DFT results

## Zr (P63/mmc), Ge on Zr's site at the I2 stacking fault on (0001)
DFT-r2SCAN results
remark: this method missed its lab check
change in fault energy per 1% of sites, estimated for a dilute random solid solution: -21.5 mJ/m²